According to LDA, TiMoS3Se [P3m1] has a bulk modulus K of 58 GPa.